Calculated properties

Formula & Space group & Functional & Density of states within about 0.4 eV of the Fermi energy [states/eV per atom] \\
\hline
V6CrRu5 & Immm & LDA & 1.193 \\